Task: estimate the r²SCAN+U result for Ba2CaCoFe2F14 [C2/c].
Answer: field gradient Vzz (Fe) -2.82 ×10²¹ V/m² and field gradient's asymmetry (Fe) 0.76

Q: What does r2SCAN give for Ir5Mo [Cmmm]?
A: The volume is 14.4 Å³ per atom.

Task: estimate the r2SCAN result for Ni3MnMg2 [P63/mmc].
Answer: electrons per atom (filled shells, Mn 3d) 5.8, band centre from the Fermi level (filled shells, Mn 3d) -2.76 eV, electrons per atom (filled shells, Ni 3d) 9.0 and band centre from the Fermi level (filled shells, Ni 3d) -1.84 eV

Q: What does r²SCAN+rVV10 give for BiAcCaTe [R3m]?
A: The nearest neighbours (Ca–Bi) is 3.24 Å, the nearest neighbours (Ca–Te) is 3.30 Å and the nearest neighbours (Ac–Bi) is 3.33 Å.

Q: What does r2SCAN give for InPd6Hf [P4/mmm]?
A: The volume is 15.9 Å³ per atom.

Q: What does r²SCAN+rVV10 give for In2FeTeSe3 [P1]?
A: The elastic constant (C45) is -0.7 GPa, the elastic constant (C46) is 0.5 GPa and the elastic constant (C56) is 0.5 GPa.

Q: What does r2SCAN give for Al5AuPtBa [Imm2]?
A: The volume is 20.1 Å³ per atom.

Q: What does r2SCAN give for Co5HfP2 [Immm]?
A: The mean Bader basin volume (Hf) is 12.9 Å³, the mean Bader basin volume (Co) is 10.8 Å³ and the mean Bader basin volume (P) is 13.0 Å³.

Q: What does r2SCAN give for La2PdPt2 [Immm]?
A: The interband ε2 (3 eV) is 13 and the interband ε2 (5 eV) is 10.

Task: estimate the r2SCAN result for W6B4C [Pbam].
Answer: volume 10.9 Å³ per atom

Q: What does r2SCAN give for PtNiZrMg [F-43m]?
A: The mean Bader basin volume (Mg) is 5.4 Å³, the mean Bader basin volume (Zr) is 13.3 Å³, the mean Bader basin volume (Ni) is 18.2 Å³ and the mean Bader basin volume (Pt) is 28.0 Å³.

Task: estimate the r²SCAN+rVV10 result for tetradymite-type Bi2TeSe2.
Answer: field gradient Vzz (Se) -6.19 ×10²¹ V/m² and field gradient's asymmetry (Se) 0.00

Q: What does r2SCAN give for CuPt2Ni9 [P4/mmm]?
A: The mean Bader basin volume (Ni) is 10.5 Å³, the mean Bader basin volume (Pt) is 16.5 Å³ and the mean Bader basin volume (Cu) is 10.7 Å³.

Q: What does r2SCAN give for Zn5Pt6Si [Immm]?
A: The states at the Fermi level is 0.20 per eV per atom.

Task: estimate the r²SCAN+U result for Sn2CoBa3O9 [P-3m1].
Answer: volume 13.6 Å³ per atom

Task: estimate the r2SCAN result for Rh4Mg [I4/m].
Answer: interband ε2 (3 eV) 16 and interband ε2 (5 eV) 5.3

Q: What does HSE06 give for CrPO2 [P2/c]?
A: The sizes of the largest moments within atomic spheres (Cr) is 2.42 μB.

Q: What does r2SCAN give for Ni2MgSc2 [Immm]?
A: The mean Bader basin volume (Sc) is 12.4 Å³, the mean Bader basin volume (Mg) is 6.9 Å³ and the mean Bader basin volume (Ni) is 26.5 Å³.

Q: What does r²SCAN+rVV10 give for RbBe2Br5 [C2]?
A: The energy above hull is 0.0 meV/atom, the cohesive energy is 3.39 eV/atom and the density is 3.78 g/cm³.

Task: estimate the r²SCAN+rVV10 result for ThAg2RbCl8 [P-1].
Answer: volume 28.6 Å³ per atom

Task: estimate the r2SCAN result for Ag4OF2 [I4/mmm].
Answer: permittivity at 633 nm (ε1) 7.0 and permittivity at 633 nm (ε2) 1.9

Task: estimate the r²SCAN+rVV10 shifted to the HSE06 gap result for AlYSe3 [Ama2].
Answer: refractive index at 589 nm (along a) 2.52, refractive index at 589 nm (along b) 2.42 and refractive index at 589 nm (along c) 2.53

Task: estimate the r2SCAN result for Rh2ScGe [Cmcm].
Answer: reflectance (450 nm) 43 %, reflectance (550 nm) 47 %, reflectance (633 nm) 51 % and reflectance (650 nm) 51 %

Q: What does r²SCAN+rVV10 give for HfCaSb [P4/nmm]?
A: The width of hyperbolic range is 0.30 eV and the mean interband ε2 from 800 to 2500 nm is 11.

Q: What does r²SCAN+U+rVV10 give for TlRhVCl6 [P312]?
A: The calculated band gap is 0.84 eV.

Task: estimate the r2SCAN result for Al4Zn2Ca3 [C2/m].
Answer: energy of formation -0.32 eV per atom

Task: estimate the r²SCAN+rVV10 result for NpAuAg2Cl8 [P-1].
Answer: net moment 0.00 μB per atom

Task: estimate the r2SCAN result for AlFe2 [I4/mmm].
Answer: net moment 1.63 μB per atom

Task: estimate the HSE06 result for Rb2WCl6 [C2/m].
Answer: sizes of the largest moments within atomic spheres (W) 1.22 μB

Task: estimate the r2SCAN result for AuPd6Rh [P4/mmm].
Answer: interband ε2 (0.5 eV) 107, interband ε2 (0.75 eV) 96, interband ε2 (1 eV) 60, interband ε2 (1.25 eV) 39, interband ε2 (1.5 eV) 31 and interband ε2 (2 eV) 20

Task: estimate the r²SCAN+rVV10 result for Ta3Se2S4 [P3m1].
Answer: states at Fermi level with spin-orbit coupling 0.51 per eV per atom

Task: estimate the r²SCAN+rVV10 result for C2H8Hg3NSb3Se8 [Aem2].
Answer: volume 20.2 Å³ per atom